CuGaZn2 [P4/mmm]; PET-MAD-S 1.6 (machine-learned potential); elastic stiffness c11: 77.61 GPa; elastic stiffness c12: 91.99 GPa; elastic stiffness c13: 74.12 GPa; elastic stiffness c33: 184.3 GPa; elastic stiffness c44: 56.75 GPa